HSE06 on r2SCAN geometries gives a recoiling Si atom in SiC [P63mc] (4H polytype, on one of the polytype's inequivalent sites, bonded to 4 C, 192-atom cell at 0 K, kicked about 3° off the line of one of its bonds, towards that neighbour, 3° from pointing at a bonded neighbour, 109° from the c axis, on a line that passes 0.1 Å from the C atom 1.9 Å ahead, one trajectory after a recoil of 22.6 eV) (remark: not checked against measurements) an energy stored in the relaxed damage of 6.42 eV.

PBE0-D3(BJ)//ωB97X-D3(BJ) predicts that the gas-phase reaction e + In(NH2)3 → NH2⁺ + In(NH2)2 + 2e (remark: not checked against measurements) has a thermochemical threshold energy at 0 K of 13.99 eV.

DFT (LDA) predicts that calcium- and titanium-codoped wurtzite GaN, with 4.17% and 4.17% of cation sites occupied, respectively (zero stress, one Ga44Ca2Ti2N48 special quasirandom structure (SQS), single-domain) (remark: not checked against measurements) has a piezoelectric constant e33 of 0.91 C/m², a piezoelectric constant e31 of -0.45 C/m², a piezoelectric constant e15 of -0.31 C/m² and a piezoelectric constant e31,f of a clamped film of -0.73 C/m².

DFT (LDA) gives ZrO2:Gd,Ta (12.5 and 12.5 cat%, respectively) in the monoclinic P21/c phase (zero external stress, random alloy modelled by one Zr24Gd4Ta4O64 SQS) a mean static permittivity (at fixed strain) of 20.3, a lowest principal static permittivity (at fixed strain) of 16.2, a middle principal static permittivity (at fixed strain) of 21.3 and a highest principal static permittivity (at fixed strain) of 23.5.

r2SCAN+rVV10 predicts that ClF3 on hydroxylated wurtzite ZnO (10-10) with 3.0 on-top OH, 3.0 bridging OH and 3.0 co-adsorbed H2O molecules per nm² (intact molecule, surface coverage 0.75 nm^-2) (remark: partly dissociated, with a bond stretched by over 18%; at best metastable, as a reacted form is lower in r2SCAN+rVV10; a bond of the surface opens) has a shortest bond from adsorbate Cl to surface O of 1.85 Å, a shortest hydrogen bond (O-H···F, from the surface's H to the acceptor) of 1.96 Å and a largest change in Cl-F bond length on adsorption of 0.333 Å.

rev-vdW-DF2//r2SCAN+rVV10 gives the reaction SiH4(g) → SiH3* + H* (dissociative adsorption) at the two atoms of one dimer (bare Si and bare Si) on bare Si0.5Ge0.5(001)-2×1 surface (A = 2.46 nm² per surface cell) (remark: not checked against measurements; one random arrangement of the alloy) an adsorption energy before reaction (negative if bound) of -0.45 eV and a reaction energy (from the separated reactants to the product) of -1.92 eV.

optB88-vdW//rev-vdW-DF2 gives Sc4C3 [I-43d] (remark: not checked against measurements) a formation energy of -0.64 eV/atom.

optB86b-vdW predicts that parallel-aligned bilayer H-MoTe2 during the sliding transition from AbA-BcB to AbA-CaC (P⊥ = 0.5 GPa, sites bottom → top, anions uppercase) (remark: the same calculation in r2SCAN+rVV10 missed its lab check; sensitive to the choice of valence shells) has a width of a shear domain wall (Frenkel-Kontorova model) of 2.98 nm.

PBEsol on rescaled r2SCAN geometries predicts that fluorine trapped by the nitrogen vacancy in ZrN (zirconium nitride) [Fm-3m] (F coordination: 6 Zr, incl. E_f(V_N) vs. elemental N, F source: HF, H2 released) (remark: not checked against measurements) has a solution energy (without zero-point energy) of 3.17 eV and a solution energy (with zero-point energy from r2SCAN) of 3.10 eV.

HISS predicts that hydrogen interstitial close to the amorphous Al2O3/amorphous InGa3Zn2O8 interface (0.9 Å from interface 1 in a-InGa3Zn2O8, bonded to 1 O for q = +1 and to 1 Ga + 1 Zn for q = -1) (remark: one site in one model; shallow levels aren't counted) has a stable charge across the gap of amorphous InGa3Zn2O8 of 1 e.

DFT (r2SCAN) gives 4H-SiC (space group P6₃mc) with 0.781% of the C atoms replaced by Sn (3.8×10²⁰ cm⁻³) (periodic array of neutral dopants, site beside 4 Si (hexagonal), at the undoped r2SCAN lattice, site symmetry 3m) (remark: not checked against measurements; another form is close in energy, and other methods may prefer it) a lattice strain along c if the cell were freed of 0.314 %, a lattice strain perpendicular to c if the cell were freed of 0.296 %, a linear lattice strain per dopant density of 7.98 Å³ and a calculated change in the band gap from the dopants' lattice strain alone of 0.000 eV.

transition-state theory on HSE06-D3(BJ)//r2SCAN+rVV10 gives the reaction [C2H5O]* + HfCl4 → Cl* + [C2H5O]HfCl3 at a full inhibitor layer of ethanol (bound by EtOH + OH* → C2H5O* + H2O; 5.9 per nm²), less one molecule per cell, on amorphous HfO2 with 6.7 OH per nm² (1.19 nm² cell, gas at 10 Pa) (remark: not checked against measurements; from a constrained structure, not a true saddle; one patch of a glass that a learned potential made; the top may be a constrained point on the way into the layer; with estimated vibrations) a Arrhenius activation energy of the reaction from the adsorbed state (250 °C) of 0.14 eV, a log10 of the rate constant of the reaction from the adsorbed state in s⁻¹ (250 °C) of 10.7 and a log10 of the reaction probability per collision (250 °C) of 0.0.

rev-vdW-DF2 predicts that Al(CH2CHCH2)Cl2* → AlCl2* + CH2CHCH2* on Al/Co-terminated CoAl(110) (remark: this method missed its lab check; the saddle has no imaginary mode on a rigid slab) has an activation barrier from the adsorbed reactant of 0.00 eV and an energy of the transition state relative to the gas-phase reactant of -2.99 eV.

RPBE on r2SCAN+rVV10 geometries gives a short-circuited W(110)/Hf0.5Zr0.5O2(001)/W(110) capacitor with a polar Pca2_1 film (8 cation planes thick, ordered alloy, bcc W strained to fit the film, abrupt single-domain model, polarization counted from cubic fluorite, with W in place of all the outermost cations and 1 O added for each outermost cation at its top interface, polarized toward the top interface) (remark: the same calculation in HSE06 missed its lab check) an electron barrier (interface that the polarization points away from) of 1.39 eV, an electron barrier (interface that the polarization points toward) of 1.21 eV, a hole barrier (interface that the polarization points away from) of 2.77 eV and a hole barrier (interface that the polarization points toward) of 2.95 eV.

scalar-relativistic Hartree-Fock gives a neutral Cu atom interacting with a neutral Ga atom in vacuum (lowest electronic state found, relative to the separated-atom limit) (remark: not checked against measurements) an interaction energy (2 Å apart) of 0.935 eV.

HSE06 on r2SCAN geometries predicts that an O atom (bonded to 1 In, 1 Ga and 2 Zn; 2.81 Å from the defect) at interstitial H (charge -1; as H on metal; nearest metals Zn at 1.6 Å, Zn at 1.7 Å, In at 2.7 Å, In at 3.4 Å and Ga at 3.6 Å) in amorphous In-Ga-Zn-O (In:Ga:Zn = 5:1:6) (remark: such values missed their lab check; a learned potential made the glass; usually not the lowest form at this charge; includes a lasting rearrangement of the glass) has a quadrupole coupling C_Q of ¹⁷O of 1.77 MHz.

HSE06 ΔSCF on r2SCAN+rVV10 geometries gives a C atom (in a molecule with no bond to the surface; bonded to H, C and N; one of 2 alike) of intact adsorbed imidazole on amorphous SiO2 bearing 4.1 OH groups per square nanometer (at a coverage of 0.69/nm²) (remark: its lab check passed, but had no case like this; one small patch, and a learned potential made the glass; the surface is metastable, as it has a lower form) a core-level C 1s binding energy (from the vacuum level of the adsorbate-free surface, calibrated to one measured line) of 290.81 eV.

LAK on r2SCAN geometries gives a Ga atom (bonded to 4 O; 3.80 Å from the defect) at an O vacancy holding one H (charge -1; as H on metal; the missing O was bonded to 1 Ga and 2 Zn; nearest metals Zn at 1.3 Å, Zn at 1.6 Å, Ga at 1.7 Å, In at 3.1 Å and Zn at 3.5 Å) in underdense amorphous InGaZnO4 of density 5.24 g/cm³ (remark: such values missed their lab check; a learned potential made the glass; metals trap two of the electrons, and in HSE06 such forms are almost never as stable as charge +1) a quadrupole coupling C_Q of ⁷¹Ga of -19.7 MHz.

optB88-vdW//rev-vdW-DF2 predicts that the formation of 2 SiH2* from SiH2SiH2* on the Ru/Si termination of CsCl-type RuSi(110) (remark: the same calculation in rev-vdW-DF2 missed its lab check; a bond is so stretched that an adsorbate may be little more than its pieces) has an activation barrier from the adsorbed reactant of 0.89 eV.

LC-ωPBE predicts that near-interface trivalent silicon (two Si back bonds, one O back bond), HfO2 on Si(001) (0.4 Å into the Si from interface 1, the upper (001) face of Si against HfO2, total charge 0, reaction: Si• + HF → Si-F + H) (remark: one path at one site in one model; the released atom ends up bonded, not free; an end point may not be fully relaxed; more than one step, with one saddle converged; the path dips below its start; the reactants have a lower arrangement; not checked against measurements) has a forward barrier of 0.25 eV.

transition-state theory with Eckart tunneling on PBE0-D3(BJ)//ωB97X-D3(BJ) gives the protolytic elimination of HCl from PtCl2(CO)2 + CH3OH to form Pt(CH3O)Cl(CO)2 in the gas phase (remark: the same calculation in ωB97M-V missed its lab check on rates; one step's saddle wasn't found in DFT) a log10 of the rate constant in cm³ molecule⁻¹ s⁻¹ (100 °C, high-pressure limit) of -28.6, a log10 of the rate constant in cm³ molecule⁻¹ s⁻¹ (200 °C, high-pressure limit) of -25.6, a log10 of the rate constant in cm³ molecule⁻¹ s⁻¹ (300 °C, high-pressure limit) of -23.6 and a log10 of the rate constant in cm³ molecule⁻¹ s⁻¹ (400 °C, high-pressure limit) of -22.2.

transition-state theory with Eckart tunneling on r2SCAN-D4//ωB97X-D3(BJ) predicts that the gas-phase ligand exchange Cu(dmap)2 + AlH3 → CuH(dmap) + AlH2(dmap) (dmap: 1-dimethylamino-2-propoxide) (remark: not checked against measurements; in ωB97M-V at 300 °C it's limited by collisions, so only an upper bound; overstated, as the saddle lies below the reactants; the pair may be trapped as a complex) has a log10 of the rate constant in cm³ molecule⁻¹ s⁻¹ (100 °C, high-pressure limit) of -9.4, a log10 of the rate constant in cm³ molecule⁻¹ s⁻¹ (200 °C, high-pressure limit) of -9.3, a log10 of the rate constant in cm³ molecule⁻¹ s⁻¹ (300 °C, high-pressure limit) of -9.3 and a log10 of the rate constant in cm³ molecule⁻¹ s⁻¹ (400 °C, high-pressure limit) of -9.2.

r2SCAN+rVV10 predicts that the band of the rock of SiH3 bonded to Si (2 modes per cell) at the reacting site after the step Si2H6(g) → Si2H5* + H* (at neighbouring atoms of two dimers in one row (bare Si and bare Ge)) on clean Si(001)-(2×1) surface (in-plane cell area of 2.4 nm²) (remark: the product may have lower forms) has a harmonic wavenumber of the band's lowest mode of 493 cm-1 and a harmonic wavenumber of the band's highest mode of 511 cm-1.

DFT (r2SCAN) gives Ti (titanium) [P6_3/mmc] (under uniaxial tension along [0001], all other stress components relaxed) (remark: in r2SCAN the structure is unstable, or nearly so, even before it's strained; sensitive to the electronic smearing) a true tensile stress (at 45% tensile strain) of 25.5 GPa, a true tensile stress (at 47.5% tensile strain) of 25.2 GPa and a true tensile stress (at 50% tensile strain) of 24.9 GPa.